DFT results

Formula  System  Method  Remark  ΔEa,app (covered − clean), with gas-phase reference states [eV]
N2* dissociation to 2 N* on Mo(110) pre-covered with 10.7 F atoms/nm²  1.12 nm² surface supercell  rev-vdW-DF2  this method missed its lab check on clean surfaces' barriers; the layer has a lower arrangement that the search missed; the layer rearranges into a higher form than its reference, and a lower one may exist  0.73
reaction Ir(MeCp)(chd)* → Ir(chd)* + (MeCp)* on Ir(111) precovered with 5.0 O per nm²  1.61 nm² cell, chd: 1,3-cyclohexadiene  rev-vdW-DF2  this method missed its lab check on clean surfaces' barriers; the barrier may be too high, as the path starts above the reactants' lowest state; the clean surface's value is doubtful; DFT didn't follow the whole path; it binds differently on the clean surface  0.27
Rh(CH2CHCH2)3(ads) → Rh(CH2CHCH2)2(CH2CHCH)(ads) + H(ads) on Rh(111) at a NH precoverage of 3.8 nm⁻²  1.57 nm² surface supercell  r2SCAN+rVV10//rev-vdW-DF2  the same calculation in rev-vdW-DF2 missed its lab check on clean surfaces' barriers; the slab's lower magnetic state isn't used; it binds differently on the clean surface  0.54
reaction Ru(cymene)(chd)* → Ru(cyclo[CH2CHCHCHCHCH])(cymene)* + H* on Ru(0001) precovered with 3.8 NH per nm²  1.59 nm² cell, chd: 1,3-cyclohexadiene, cymene: p-cymene  rev-vdW-DF2  this method missed its lab check on clean surfaces' barriers; it binds differently on the clean surface  0.84